AlGaN2, sheet / r²SCAN / electron affinity: 2.34 eV
ordered AlTe$_{0.5}$Se$_{0.5}$, $\mathrm{Sb_{Se}}$ in a sheet, 1 in 9 / GGA-PBEsol (remark: doubtful) / electron affinity: 4.98 eV
GaCuSSe (010) (Cc), 11.5 Å film / HSE / electron affinity: 3.67 eV
ordered Sc$_{0.5}$In$_{0.5}$N (010) (Pmmn), 9.0 Å film / RPBE / electron affinity: 2.37 eV